Computed values

Ca3 H2 Sn1 [#63], 119Sn Mössbauer effect by DFT (r2SCAN) → isomer shift against CaSnO3 or SnO2 (Sn) 1.76 mm/s, quadrupole splitting (Sn) 0.51 mm/s, field gradient Vzz (Sn) -6.12 ×10²¹ V/m², field gradient's asymmetry (Sn) 0.13
Ac4O4(PO4)Cl [Pmn21] by DFT (r2SCAN) → mean Bader charge (Ac) 2.29 e, mean Bader charge (P) 3.85 e, mean Bader charge (O) -1.52 e, mean Bader charge (Cl) -0.83 e
Ce1 F6 Ni1 Rb1 [#163] by hybrid DFT (HSE06) → calculated least direct gap 4.29 eV
alpha-YbPdSn by DFT (r2SCAN) → interband ε2 (3 eV) 10, interband ε2 (5 eV) 7.6